With r2SCAN+rVV10, we obtain for amorphous Si84H8N8 at 2.337 g/cm³ (remark: a learned potential made the glass; this method failed its lab check; its conductivities tend to be low) an AF thermal conductivity at 100 K of 0.434 W/mK, an AF thermal conductivity at 150 K of 0.570 W/mK, an AF thermal conductivity at 200 K of 0.648 W/mK, an AF thermal conductivity at 250 K of 0.695 W/mK, an AF thermal conductivity at 400 K of 0.757 W/mK and an AF thermal conductivity at 500 K of 0.773 W/mK.
With r2SCAN+rVV10, we obtain for amorphous P11Se62S27 (remark: a learned potential made the glass; this method failed its lab check; its conductivities tend to be low) an AF thermal conductivity at 100 K of 0.117 W/mK, an AF thermal conductivity at 150 K of 0.122 W/mK, an AF thermal conductivity at 200 K of 0.124 W/mK, an AF thermal conductivity at 250 K of 0.126 W/mK, an AF thermal conductivity at 400 K of 0.127 W/mK and an AF thermal conductivity at 500 K of 0.127 W/mK.
Calculations on Sb36Te28Ge19S17 glass with r2SCAN+rVV10 (remark: a learned potential made the glass; this method failed its lab check; its conductivities tend to be low) yield an AF thermal conductivity at 600 K of 0.149 W/mK.
Calculations on Bi2O3-PbO glass (33.3 mol% Bi2O3, balance PbO) with r2SCAN+rVV10 (remark: a learned potential made the glass; the cells have voids; this method failed its lab check; its conductivities tend to be low) yield an AF thermal conductivity at 600 K of 0.385 W/mK.
With r2SCAN+rVV10, we obtain for amorphous Sb39Ge22Se39 (remark: a learned potential made the glass; this method failed its lab check; its conductivities tend to be low) an AF thermal conductivity at 100 K of 0.142 W/mK, an AF thermal conductivity at 150 K of 0.149 W/mK, an AF thermal conductivity at 200 K of 0.152 W/mK, an AF thermal conductivity at 250 K of 0.154 W/mK, an AF thermal conductivity at 400 K of 0.155 W/mK and an AF thermal conductivity at 500 K of 0.156 W/mK.
With r2SCAN+rVV10, we obtain for SiO2-Al2O3-P2O5 glass (21.4 mol% Al2O3 and 21.4 mol% P2O5, balance SiO2) (remark: a learned potential made the glass; this method failed its lab check; its conductivities tend to be low) an AF thermal conductivity at 100 K of 0.455 W/mK, an AF thermal conductivity at 150 K of 0.624 W/mK, an AF thermal conductivity at 200 K of 0.742 W/mK, an AF thermal conductivity at 250 K of 0.827 W/mK, an AF thermal conductivity at 400 K of 0.982 W/mK and an AF thermal conductivity at 500 K of 1.04 W/mK.
With r2SCAN+rVV10, we obtain for ZrO2-GeO2-TeO2 glass (32 mol% ZrO2 and 5 mol% GeO2, balance TeO2) (remark: a learned potential made the glass; this method failed its lab check; its conductivities tend to be low) an AF thermal conductivity at 100 K of 0.318 W/mK, an AF thermal conductivity at 150 K of 0.418 W/mK, an AF thermal conductivity at 200 K of 0.488 W/mK, an AF thermal conductivity at 250 K of 0.539 W/mK, an AF thermal conductivity at 400 K of 0.623 W/mK and an AF thermal conductivity at 500 K of 0.650 W/mK.
Calculations on Zr0.6La0.4O1.1N0.47 glass with r2SCAN+rVV10 (remark: a learned potential made the glass; this method failed its lab check; its conductivities tend to be low) yield an AF thermal conductivity at 600 K of 0.894 W/mK.
With r2SCAN+rVV10, we obtain for Hf0.85Sc0.15O0.77N0.77 glass (remark: a learned potential made the glass; this method failed its lab check; its conductivities tend to be low) an AF thermal conductivity at 600 K of 0.943 W/mK.
Calculations on Se49Si45As6 glass with r2SCAN+rVV10 (remark: a learned potential made the glass; this method failed its lab check; its conductivities tend to be low) yield an AF thermal conductivity at 600 K of 0.213 W/mK.
Calculations on Se38Te33As29 glass with r2SCAN+rVV10 (remark: a learned potential made the glass; this method failed its lab check; its conductivities tend to be low) yield an AF thermal conductivity at 600 K of 0.136 W/mK.
With r2SCAN+rVV10, we obtain for non-crystalline Si$_{0.72}$Zr$_{0.21}$Al$_{0.07}$O$_{0.405}$N$_{1.04}$ (remark: a learned potential made the glass; this method failed its lab check; its conductivities tend to be low) an AF thermal conductivity at 100 K of 0.412 W/mK, an AF thermal conductivity at 150 K of 0.638 W/mK, an AF thermal conductivity at 200 K of 0.811 W/mK, an AF thermal conductivity at 250 K of 0.942 W/mK, an AF thermal conductivity at 400 K of 1.18 W/mK and an AF thermal conductivity at 500 K of 1.26 W/mK.